First-principles data

Au5 Zn1 [Cmmm], face: (1 3 1), rich: Au by r²SCAN -> E_surf of the most favourable (131) termination at the Au-rich extreme 0.83 J m-2